Simulation summary

We ran r2SCAN+D3(BJ)-ATM on a (010)-oriented surface of Ti3Se in Cmcm (9.4 Å film) and found that its N(E) within ~0.2 eV of EF is 1.087 states/eV per atom.